DFT results

Task: estimate the r2SCAN+SOC result for Mo3TeS2Se3 (Cm, #8) (remark: doubtful: it includes the strain energy of another functional's geometry).
Answer: mixing energy relative to MoSSe and MoTeSe in the Cm structure 1.316 meV per atom